DFT results

gaseous AuF⁻, doublet, anion of: gold monofluoride; ωB97X-D3(BJ); Au–F separation: 2.110 angstrom